DFT results

CH2CHNH2 adspecies on the Al termination of Ni2Al3(10-11) by detailed balance with unit sticking on optB88-vdW//rev-vdW-DF2 (remark: the same calculation in rev-vdW-DF2 missed its lab check on binding energies) => log10 of the desorption rate constant in s⁻¹ (200 °C) -6.0, log10 of the desorption rate constant in s⁻¹ (300 °C) -1.7, log10 of the desorption rate constant in s⁻¹ (400 °C) 1.2
CO adsorbed on Rh(100) by detailed balance with unit sticking on RPBE//rev-vdW-DF2 (remark: the same calculation in rev-vdW-DF2 missed its lab check on binding energies) => log10 of the desorption rate constant in s⁻¹ (200 °C) -1.3, log10 of the desorption rate constant in s⁻¹ (300 °C) 1.7, log10 of the desorption rate constant in s⁻¹ (400 °C) 3.7
adsorbed CH3CCH on Ir(100) by detailed balance with unit sticking on rev-vdW-DF2 (remark: this method missed its lab check on binding energies) => log10 of the desorption rate constant in s⁻¹ (200 °C) -21.0, log10 of the desorption rate constant in s⁻¹ (300 °C) -14.3, log10 of the desorption rate constant in s⁻¹ (400 °C) -9.6